monoclinic Ti2Br4ICl (space group Pm, no. 6) | optPBE-vdW (remark: doubtful: the cell and its end members may not have kept one structure) | formation energy referenced to the Ama2 phases of TiBr2I and TiBr2Cl: -3.675 meV per atom